First-principles data

HSE06-D3(BJ)//r²SCAN+rVV10 with a CCSD(T) cluster correction predicts that the etch step (*C)2(*CH)CH + I(g) → (*C)2(*CH)C• + HI(g) (I• taking H) on diamond(100)-(2×1), with one H on each dimer atom (1.01 nm² cell) (remark: not checked against measurements; without the halogen atom's spin-orbit coupling) has an energy change of reaction, separated reactants to products after desorption of 1.40 eV.

r²SCAN+rVV10 predicts that the band of the symmetric Mo-Cl stretch of Cl bonded to Cu and Mo (one mode per cell) at the reacting site after the step MoO2Cl2 → MoOCl2* + O* on bare Cu(111) (0.9 nm² cell) (remark: not checked against measurements; the product may have lower forms) has an I$_{IR}$ per cell (E ⊥ surface) of 5.8 km/mol.

TASK on r²SCAN geometries gives F-43m ZnTe containing 2.8×10²⁰ cm⁻³ of N_Te defects (1.56% of Te sites) (periodic doping, neutral charge state, lattice vectors held at pristine r2SCAN+rVV10 values, SOC off) (remark: not checked against measurements) a ratio of doped to pristine band group velocity at the Fermi level, with supercell folding corrected for of 0.96, a band-unfolding weight on the Fermi surface of 96 %, a N contribution to the band at the Fermi level of 0.7 % and a wavefunction weight of the undoped band on the replaced atom at k$_F$ of 1.3 %.

DD-PBE0 on HSE06 geometries predicts that Zr-site Cr (Cr$_{\mathrm{Zr}}$) in m-ZrO$_2$ (charge +1, spin 1/2, about C1 symmetry, nucleus: Cr with 6 O at 1.62 to 2.28 Å, part of the defect and with the most spin) (remark: not checked against measurements) has a C$_Q$(⁵³Cr) of -33.8 MHz.